First-principles data

compound & space group & theory & result & experimental value \\
\hline
trigonal lithium calcium oxide (Li$_{2}$CaO$_{2}$) & P$\bar{3}$m1 & r²SCAN & density 2.74 g/cm³; energy above competing phases 26 meV/atom; cohesive energy 4.63 eV/atom & - \\
monoclinic rubidium bismuth molybdate & P2$_{1}$/c & r²SCAN & density 5.48 g/cm³; energy above competing phases -20 meV/atom; cohesive energy 5.14 eV/atom & - \\
hexagonal Sr-Al-Sn compound SrAlSn & P6$_{3}$mc & LDA & density 4.72 g/cm³; energy above competing phases 46 meV/atom; states at Fermi level 0.40 per eV per atom & - \\
orthorhombic neodymium chromium sulfide (NdCrS$_{3}$) & Pnma & r²SCAN & density 5.06 g/cm³; energy above competing phases -13 meV/atom & - \\
trigonal germanium arsenide & P$\bar{3}$m1 & r²SCAN+D4 & density 5.08 g/cm³; energy above competing phases 32 meV/atom & GeAs (tetragonal high-pressure phase (distorted NaCl), quenched, I4mm): density = 6.1 g/cm³ (X-ray density) \\
tetragonal Rb$_{3}$Zn$_{4}$As$_{4}$I & P4/mmm & r²SCAN & density 4.86 g/cm³; energy above competing phases 36 meV/atom; cohesive energy 2.36 eV/atom; states at Fermi level 0.24 per eV per atom & - \\
trigonal lanthanum aluminum silicide (LaAl$_{2}$Si$_{2}$) & P$\bar{3}$m1 & r²SCAN & density 3.80 g/cm³; energy above competing phases -6 meV/atom; cohesive energy 4.55 eV/atom; states at Fermi level 0.36 per eV per atom & - \\
tetragonal rubidium palladium tin telluride (Rb$_{2}$PdSnTe$_{4}$) & I4/mcm & r²SCAN+rVV10 & density 5.37 g/cm³; energy above competing phases 31 meV/atom; cohesive energy 3.16 eV/atom & - \\
Ta9Fe21Al10 & P4/nmm & r²SCAN & density 10.13 g/cm³; energy above competing phases 14 meV/atom; cohesive energy 5.40 eV/atom; states at Fermi level 0.09 per eV per atom & - \\
half-Heusler ScPtSb & - & r²SCAN+rVV10 & density 9.47 g/cm³; energy above competing phases -250 meV/atom; cohesive energy 5.67 eV/atom & - \\
rhombohedral Hf$_{6}$CI$_{12}$ & R$\bar{3}$ & r²SCAN & density 6.64 g/cm³; energy above competing phases 38 meV/atom; cohesive energy 4.19 eV/atom & - \\
Ca2CuO3 & Immm & r²SCAN+U+rVV10 & density 4.32 g/cm³ & density = 4.21 g/cm³ (single crystal, X-ray density) \\
BeB2CN4 & Pmn21 & r²SCAN & density 3.41 g/cm³; cohesive energy 6.26 eV/atom & - \\
orthorhombic CdGeTe$_{2}$ & Pnma & r²SCAN+rVV10 & density 5.78 g/cm³; energy above competing phases 91 meV/atom; cohesive energy 2.80 eV/atom & - \\
hexagonal copper tungsten nitride (CuW$_{2}$N$_{3}$) & P$\bar{6}$m2 & r²SCAN & density 12.16 g/cm³; cohesive energy 6.11 eV/atom; states at Fermi level 0.223 per eV per atom & - \\
MoN & P-6m2 & r²SCAN & density 9.13 g/cm³; energy above competing phases 59 meV/atom; cohesive energy 5.70 eV/atom; states at Fermi level 0.37 per eV per atom & MoN (hexagonal): density = 9.2 g/cm³ (298 K) \\
triclinic Ga$_{8}$Te$_{7}$Se$_{5}$ & P1 & r²SCAN+rVV10 & density 5.34 g/cm³; cohesive energy 3.27 eV/atom & - \\
CsRbBi2 & P212121 & r²SCAN & density 5.32 g/cm³; energy above competing phases 4 meV/atom; cohesive energy 2.01 eV/atom & - \\
tetragonal tantalum chromium silicide (Ta$_{4}$CrSi$_{3}$) & I4/mcm & r²SCAN & density 11.83 g/cm³; energy above competing phases -1 meV/atom; cohesive energy 6.75 eV/atom; states at Fermi level 0.27 per eV per atom & - \\
trigonal Mg$_{2}$GeS$_{3}$ & P$\bar{3}$m1 & r²SCAN & density 3.24 g/cm³; energy above competing phases 116 meV/atom; cohesive energy 3.82 eV/atom & - \\
ZnAlBS4 & I-4 & r²SCAN & density 2.93 g/cm³; energy above competing phases 28 meV/atom; cohesive energy 4.19 eV/atom & - \\
hexagonal samarium nickel antimonide (Sm$_{12}$Ni$_{27}$Sb$_{20}$) & P$\bar{6}$ & r²SCAN+rVV10 & density 8.71 g/cm³; energy above competing phases 20 meV/atom; states at Fermi level 0.56 per eV per atom & - \\
tetragonal La-Mg compound La$_{5}$Mg & P4/mmm & PBEsol & density 6.12 g/cm³; energy above competing phases 9 meV/atom; states at Fermi level 1.40 per eV per atom & - \\
tetragonal magnesium copper silver antimonide (Mg$_{4}$CuAg$_{3}$Sb$_{4}$) & I$\bar{4}$m2 & r²SCAN & density 6.20 g/cm³; energy above competing phases 37 meV/atom; cohesive energy 2.72 eV/atom & - \\